{"formula": "Al8 F3 Ga7 H2 K15 N1 O28", "sg": "P1", "xc": "HSE06", "calculated band gap [eV]": 4.5}
{"formula": "Se3 Sn1 Sr2", "sg": "P-3m1", "case": "(01-12) surface plane", "xc": "r²SCAN", "surface energy [J/m2]": 0.3}
{"formula": "N1 Th2", "sg": "R-3m", "xc": "r²SCAN", "remark": "the magnetic order is undecided", "net magnetic moment [μB/atom]": 0.2}
{"formula": "Cl1 La2 Mg1 O5 Y1", "sg": "Pcca", "xc": "r2SCAN+rVV10", "volume [Å³/atom]": 15}
{"formula": "CaTh(PO4)2", "sg": "I-4m2", "xc": "r²SCAN", "net magnetic moment [μB/atom]": 0.0}
{"formula": "Hg1 In4 Te3", "sg": "P2/c", "case": "(1 0 -1) surface plane", "xc": "r²SCAN", "adsorption energy of whole CO2 in r2SCAN [eV]": -0.13}
{"formula": "Cs1 N16 Si8 Ta3 W1", "sg": "P-6m2", "xc": "r²SCAN", "density [g/cm³]": 5.67, "energy above competing phases [meV/atom]": 24, "cohesive energy [eV/atom]": 6.26}
{"formula": "O12 Sn3 Tl4", "sg": "P-1", "xc": "r²SCAN", "bulk modulus [GPa]": 155}
{"formula": "Li1 Mg1 O16 Sn2 Ta3 W1", "sg": "Cmm2", "xc": "HSE06", "calculated band gap [eV]": 4.1}
{"formula": "InGa5O8F2", "sg": "C2/m", "xc": "rev-vdW-DF2", "formation energy [eV/atom]": -2.0}
{"formula": "SiB3", "sg": "Imma", "measured": "density = 2.52 g/cm³ (orthorhombic)", "xc": "r²SCAN", "density [g/cm³]": 2.47, "energy above competing phases [meV/atom]": -44, "cohesive energy [eV/atom]": 5.83}
{"formula": "F8 Ge2 Hf1", "sg": "C2/m", "xc": "HSE06", "calculated band gap [eV]": 6.1}
{"formula": "Ca1 Na1 O5 Re1", "sg": "P4/nmm", "xc": "r²SCAN", "mean surface energy of the equilibrium shape [J/m²]": 0.35, "share of the equilibrium shape on its main form of face [%]": 53, "flatness of the equilibrium shape": 2.21, "elongation of the equilibrium shape": 1, "sphericity of the equilibrium shape": 0.83, "formation energy of a 5 nm particle [eV per atom]": -2.271}
{"formula": "As8 Cs6 Ga13 Ge13", "sg": "F-43m", "xc": "r²SCAN", "density [g/cm³]": 5.47, "energy above competing phases [meV/atom]": 20, "cohesive energy [eV/atom]": 3.15, "states at Fermi level [per eV per atom]": 0.07}
{"formula": "Mg1 Ru1 S2", "sg": "P-3m1", "xc": "r²SCAN", "net magnetic moment [μB/atom]": 0.0}
{"formula": "MgMo9Zn7Al18Ge", "sg": "P1", "case": "(100) surface", "xc": "the study of adsorption in HSE06 (starting from r2SCAN's structures)", "remark": "on one of two sides that nearly tie", "adsorption energy of H by HSE06 [eV]": -0.71, "adsorption energy of H less that of N by HSE06 [eV]": 0.96}
{"formula": "Pd3 Ti1", "sg": "P6_3/mmc", "xc": "LDA", "shear modulus [GPa]": 79, "Young's modulus [GPa]": 213}
{"formula": "ordered OsGe0.25Si0.75", "sg": "R-3m", "case": "(11-20) surface plane", "xc": "r²SCAN", "remark": "on (11−20), next to Os", "energy of CH4's fragments side by side in r2SCAN [eV]": 0.59}
{"formula": "indium gallium zinc oxide", "sg": "R3m", "xc": "r²SCAN", "bulk modulus [GPa]": 181}
{"formula": "B4 Ga1 In1 Ti3", "sg": "Pmn2_1", "xc": "GGA-PBEsol", "bulk modulus [GPa]": 163}
{"formula": "Ca2 O4 Zr1", "sg": "Pbca", "case": "(0 0 1) surface plane", "xc": "r²SCAN", "ionization energy [eV]": 4.9}
{"formula": "Bi1 I1 O3 Te1", "sg": "Pmn2_1", "xc": "HSE06", "calculated least direct gap [eV]": 3.57, "calculated band gap with spin-orbit coupling [eV]": 2.54, "density [g/cm³]": 5.23, "energy above competing phases [meV/atom]": 38}
{"formula": "Si8 Ti15 V1", "sg": "P-3m1", "xc": "r²SCAN", "bulk modulus [GPa]": 151}
{"formula": "Cu1 I2 O2 Sr2", "sg": "I4/mmm", "xc": "r2SCAN+U+rVV10", "barrier to sliding [meV/Å²]": 4.86, "barrier to sliding, at the harder gap if there are two [meV/Å²]": 4.86}